DFT results

We ran B2GP-PLYP-D3(BJ)//ωB97X-D3(BJ) on the gas-phase dissociative ionization e⁻ + SiF(NMe2)2 → Si(NMe2)2⁺ + F + 2 e⁻ (remark: not checked against measurements) and found that its thermodynamic threshold (T = 0 K) is 12.04 eV.

When an O atom (bonded to 2 In and 2 Zn at 1.93 to 2.24 Å) in amorphous indium zinc oxide with an atomic In:Zn ratio of 1:3 (undefected host, quenched structure no. 3) is calculated with LAK on r2SCAN geometries (remark: such values missed their lab check; a learned potential made the glass), the NQCC C_Q for ¹⁷O is 1.48 MHz.

When an F atom (bonded to 3 Mo of the surface; one of 2 alike) of reacted hexafluorobutadiene (split into C4F4 (on Mo) and 2 × F (on Mo)) on clean Mo(110) surface (adsorption density 0.89 nm⁻²) is calculated with PBEsol ΔSCF on r2SCAN+rVV10 geometries (remark: not checked against measurements; other products may be lower), the F 1s binding energy shift relative to F bonded to C in gas-phase C₄F₆ (1.35 Å from its heavy neighbor), with the adsorbate-free surface's work function added is -4.29 eV.

When aluminum-site beryllium (Be_Al) in sapphire (Al₂O₃) (1×10²⁰ cm⁻³ defects in the +3 charge state, Be displaced from the lattice site on relaxation, without phonon–carrier scattering) is calculated with r2SCAN + T-matrix and Boltzmann transport (remark: this method missed its lab check on dopants that give free carriers; the defect's scattering is probably a little low), the 300 K lattice thermal conductivity k_⊥c is 28.7 W/(m·K) and the phonon thermal conductivity parallel to the c-axis at T = 300 K is 29.9 W/(m·K).